DFT results

The reaction H* + H* → H2(g) (recombinative desorption) at two bonded surface atoms (In-H and P-H) on otherwise clean A-face InP(111) in the 2×2 reconstruction (slab model with a 1.80 nm² lateral cell) was studied in r2SCAN+rVV10 (remark: this method missed its lab check on barriers; a higher saddle may lie on the way), where its activation barrier equals 1.58 eV and its reverse barrier (from the adsorbed products) equals 1.51 eV.